Calculated properties

DFT (PBEsol) predicts that the band of the Si-N stretch of NH2 bonded to Si (one mode per cell) at the reacting site before the step N-H* + SiMe3(NMe2) → N-SiMe3* + HNMe2 on α-cristobalite SiO2(101) surface with 4.9 NH2/nm² (1.6 nm² supercell) (remark: not checked against measurements; one of several forms of this termination) has a surface-normal component of the infrared intensity per cell of 44 km/mol.